Computed values

With DFT-r2SCAN, we obtain for the (11-20) surface of InGa4N2As3 in R3m (5.6 Å film) (remark: doubtful: the cell's symmetry or starting geometry may have kept it from a lower structure) a specific surface energy of 0.38 J/m2. With DFT (LDA), we obtain for a tetragonal ordered Ga0.4Al0.6N(001) slab in I4/mmm (10.3-Å-thick slab) a specific surface energy of 1.70 J/m2. Calculations on the (110) surface of Zr2NbBi in P4/mmm (12.9 Å film) with DFT-HSE06 (remark: doubtful: it includes the strain energy of another functional's geometry) yield a specific surface energy of 1.38 J/m2. With vdW-DF3-opt2, we obtain for a tetragonal Ge1 Mg1 Ta1(001) slab in P4/nmm (14.0-Å-thick slab) (remark: doubtful: it includes the strain energy of another functional's geometry) a specific surface energy of 1.01 J/m2. With DFT-HSE06, we obtain for a hexagonal Au3 Pt1(11-20) slab in P-6m2 (7.0-Å-thick slab) (remark: doubtful: it includes the strain energy of another functional's geometry) a specific surface energy of 1.21 J/m2. Calculations on a monoclinic Cd1 K2 S4 Sn1(100) slab in C2 (14.2-Å-thick slab) with DFT (LDA) (remark: doubtful: it includes the strain energy of another functional's geometry) yield a specific surface energy of 0.33 J/m2. With DFT (LDA), we obtain for the (111) surface of Ti6CSb2 in Fm-3m (9.6 Å film) (remark: doubtful: it includes the strain energy of another functional's geometry) a specific surface energy of 1.71 J/m2. Calculations on the (110) surface of Ga2SiS in I-42d (5.9 Å film) with r2SCAN+D3(BJ)-ATM yield a specific surface energy of 0.91 J/m2. Calculations on the (110) surface of pyrite-type PbO2 in Pa-3 (5.7 Å film) with DFT (LDA) (remark: doubtful: it includes the strain energy of another functional's geometry) yield a specific surface energy of 1.27 J/m2. Calculations on the (11-20) surface of RhPt3 in R-3m (4.1 Å film) with MACE-MPA-0 (machine-learned potential) yield a specific surface energy of 2.08 J/m2. With DFT-HSE06, we obtain for the (101) surface of Ag3Cu7 in P4/mmm (5.6 Å film) (remark: doubtful: it includes the strain energy of another functional's geometry) a specific surface energy of 1.18 J/m2. With DFT-PBEsol, we obtain for a monoclinic ordered Sc0.25In0.25Ga0.5N(010) slab in C2/m (7.8-Å-thick slab) a specific surface energy of 2.03 J/m2.